DFT results

| Formula | Symmetry | System | Functional | Remark | Result |
|---|---|---|---|---|---|
| GaN(0001) with 3.8 × 10¹⁴ HCl/cm² adsorbed on an initial termination of 75% Ga–NH₂ and 25% Ga–NH₃ | - | removal of one surface atom as NH3(g), 1.05 nm² supercell | rev-vdW-DF2//r2SCAN+rVV10 | not checked against measurements; a rebuilt layer, which a real surface needn't reach; an upper bound; the polar slab has an unscreened field | removal energy at the easiest site found, with any ligands taken from the surface 0.64 eV |
| Ta incorporated on the Ti sublattice where C54-type TiSi₂(001) coherently joins O-terminated low-quartz SiO₂(0001) | - | substituting on the most compressed Ti site, one solute atom per 0.59 nm², matched at 1:1 surface cells, rotated by 0.1°, SiO2 strained by -2.9% and -3.4%, with a the shortest axis and c the longest | r2SCAN | not checked against measurements; an idealized interface, with no sites tried inside the SiO2 | ΔE_seg from a substitutional site in bulk TiSi₂ (negative = attractive) 0.92 eV |
| molybdenum cluster (n = 2) on a bare GaAs(110) substrate | - | lowest-energy structure found, surface reactions included | HSE06+D3(BJ)//r2SCAN+rVV10 | the same calculation in r2SCAN+rVV10 missed its lab check; an atom lies within the surface; it reacts with the surface, and a lower structure may well be missing | cohesive energy per atom of the adsorbed cluster, including its bonding to the surface, vs. free atoms (positive = bound) 3.71 eV |
| reaction Ir(C2H4)2(Cp)* → Ir(C2H4)2* + (Cp)* on Ir(211) | - | - | RPBE//rev-vdW-DF2 | the saddle has no imaginary mode on a rigid slab; it probably has a faster way to split | apparent activation barrier, referenced to the gas-phase reactant -2.33 eV |
| a-Si₂N₂O | - | reaction Si-O + H2S → Si-SH + H-O of one molecule with one Si-O bond, attack on Si bonded to 1 O and 3 N, cleaving one typical 1.61 Å bond to O that bridges 2 Si at 163° | PBE0-D3(BJ) on r2SCAN+rVV10 geometries | a learned potential made the glass; the highest of 2 saddles; a higher saddle may lie on the way | calculated HOMO–LUMO gap of the transition-state cell at Γ 5.24 eV |
| indium gallium zinc oxide (ZnInGaO₄) | R3m, #160 | substitutional barium impurity at the indium site (BaIn), ordered structure, charge state -1, phonon-carrier scattering neglected, defect concentration 1×10²⁰ cm⁻³, directionally averaged | HSE06 (partly with r2SCAN force constants) + T-matrix and Boltzmann transport | the same calculation in r2SCAN missed its lab check on dopants that give free carriers; the defect's scattering is probably a little low; the real, disordered material conducts heat much less well | lattice thermal conductivity (T = 300 K, boundary mean free path Λ_b = 20 nm) 5.24 W/mK; lattice thermal conductivity (T = 300 K, boundary mean free path Λ_b = 100 nm) 8.86 W/mK; lattice thermal conductivity (T = 300 K, boundary mean free path Λ_b = 1000 nm) 14.1 W/mK |
| gaseous MnCp(CO)2(OH2) | - | name: aquadicarbonyl(cyclopentadienyl)manganese | ωB97M-V//ωB97X-D3(BJ) | - | Mn 3d weight in the excess-electron MO of the fragmented anion 42 %; C 2p weight in the excess-electron MO of the fragmented anion 33 %; O 2p weight in the excess-electron MO of the fragmented anion 20 %; RMS radius of the excess-electron orbital in the fragmented anion 1.8 angstrom |
| low quartz (silica) | - | substitutional carbon impurity at the oxygen site adjacent to a substitutional fluorine impurity at the oxygen site (CO–FO), total magnetic moment 0 μB for q = +1 and 1 μB for q = 0 | DD-r2SCAN | - | E(+1/0) - E_VBM 2.93 eV; E_CBM - E(+1/0) 7.65 eV |
| a single S adatom on Al(111) | - | - | PBEsol | not checked against measurements | adsorption energy relative to the free atom (negative = bound) -5.433 eV |
| oxygen vacancy near the a-La₂O₃/a-HfO₂ interface | - | 1.5 Å from interface 2 in a-La₂O₃, coordinated by 1 Hf and 2 La | HSE06 | one site in one model | net spin magnetic moment in charge state +2 0.00 Bohr magnetons; d_min(Hf-La) across the vacancy, q = +2 4.06 angstrom |
| Si0.5Ge0.5(100), with OH on each dimer's Si and H on its Ge, on alternate sides of the row | - | Cl atom (in Cl5Si2; bonded to Si; one of 5 alike) of the adsorbed product of the step O-H* + Si2Cl6 → O-Si(SiCl3)Cl2* + HCl (SiCl3 = trichlorosilyl), coverage 0.82 per nm² | PBEsol ΔSCF on r2SCAN+rVV10 geometries | not checked against measurements; one random arrangement of the alloy; the product may have lower forms | Cl 2p3/2 binding energy minus that of Cl bonded to Si in gaseous Si₂Cl₆ -1.62 eV |
| reaction MoO* → Mo* + O* on Si-terminated Mo₃Si(110) precovered with 14.8 Si per nm² | - | supercell area of 1.35 nm² | harmonic transition-state theory on RPBE//rev-vdW-DF2 | the surface itself rearranges; an adsorbed state may be short-lived; the layer has a lower arrangement that the search missed; the barrier may be too high, as the path starts above the reactants' lowest state; the saddle has no imaginary mode on a rigid slab; a lower path, on which other bonds change too, may exist | log10 of the forward rate coefficient in s⁻¹ at 200 °C 5.2; log10 of the forward rate coefficient in s⁻¹ at 300 °C 6.5; log10 of the forward rate coefficient in s⁻¹ at 400 °C 7.4 |